Computed values

## rock-salt tin(II) telluride, -1.5% uniaxial deformation along [001]
PBEsol results
ρ: 6.692 g/cm³
⟨dNN⟩: 3.095 angstrom
min. Te–1NN distance: 3.095 angstrom
maximum distance from Te to its first-shell neighbors: 3.142 angstrom
average transverse strain: 0.002 %
experiment: unstrained SnTe (Fm-3m): density 6.48 g/cm³

## PdNiB₂ [Pmn2₁]
r²SCAN results
ρ: 8.430 g/cm³
⟨dNN⟩: 1.971 angstrom
unit cell dimension a: 3.023 angstrom
b-axis lattice constant: 5.948 angstrom
lattice parameter c: 4.092 angstrom
mean bond length between the Pd site and its 7 nearest neighbours: 2.377 angstrom

## Ge₂Pb₇C [R3m]
r²SCAN results
ρ: 8.105 g/cm³
⟨dNN⟩: 2.669 angstrom
unit cell dimension a: 4.459 angstrom
lattice parameter c: 57.38 angstrom
average first-shell bond length around the Pb site: 2.856 angstrom

## AlPSeS₂ [C2/m]
r2SCAN+D3(BJ) results
ρ: 2.805 g/cm³
⟨dNN⟩: 2.257 angstrom
unit cell dimension a: 16.42 angstrom
b-axis lattice constant: 3.317 angstrom
lattice parameter c: 9.892 angstrom
β (conventional cell): 118.0 degrees

## fluorine [R3̄m]
HSE06+D3 results
ρ: 1.996 g/cm³
experiment: F2 (solid): density 1.9 g/cm³

## TiVMoCu [F-43m]
r²SCAN results
ρ: 7.581 g/cm³
⟨dNN⟩: 2.639 angstrom
unit cell dimension a: 6.094 angstrom
mean bond length between the Cu site and its 8 nearest neighbours: 2.639 angstrom

## MgZn₂Se₂Te [P3m1]
r²SCAN results
ρ: 4.700 g/cm³
⟨dNN⟩: 2.522 angstrom
unit cell dimension a: 4.166 angstrom
lattice parameter c: 10.36 angstrom
mean bond length between the Mg site and its 4 nearest neighbours: 2.660 angstrom

## Sr₂ScO₄ [I4/mmm]
r²SCAN results
ρ: 4.503 g/cm³
⟨dNN⟩: 2.169 angstrom
unit cell dimension a: 4.068 angstrom
lattice parameter c: 12.67 angstrom
mean bond length between the Sc site and its 6 nearest neighbours: 2.062 angstrom

## Hf2ZrPt3Zn3 [Amm2]
r²SCAN results
ρ: 13.22 g/cm³
⟨dNN⟩: 2.667 angstrom
unit cell dimension a: 3.502 angstrom
b-axis lattice constant: 12.39 angstrom
lattice parameter c: 7.117 angstrom
average nearest-neighbor distance around Zr (CN = 11): 2.932 angstrom

## titanium diselenide [I4₁/amd]
r²SCAN results
ρ: 4.961 g/cm³
⟨dNN⟩: 2.520 angstrom
unit cell dimension a: 5.085 angstrom
lattice parameter c: 10.66 angstrom
mean bond length between the Se site and its 3 nearest neighbours: 2.538 angstrom
experiment: TiSe2 (hexagonal, P-3m1): density 5.26 g/cm³

## Y₄PbGe₇ [Cm]
r²SCAN results
ρ: 6.580 g/cm³
⟨dNN⟩: 2.785 angstrom
unit cell dimension a: 8.073 angstrom
b-axis lattice constant: 7.968 angstrom
lattice parameter c: 8.644 angstrom
β (conventional cell): 103.5 degrees

## Na₂ZnGeSe₄ [Pc]
PBEsol results
ρ: 4.116 g/cm³
⟨dNN⟩: 2.509 angstrom
unit cell dimension a: 6.352 angstrom
b-axis lattice constant: 6.308 angstrom
lattice parameter c: 11.85 angstrom
β (conventional cell): 121.9 degrees